{"formula": "trigonal AlIn2P2As", "sg": "P3m1", "xc": "PBEsol", "electron band mass [mₑ]": 0.06}